Computed values

Ta12Pt2AgAl (P2/m) / GGA-PBE / mean distance from the Ta site to its 14 nearest neighbours: 3.025 Å
rhombohedral NaLiSb2F12 (R-3m), at the lattice parameters of NaLiAs2F12 / GGA-PBE / mean electron effective mass: 0.94 electron masses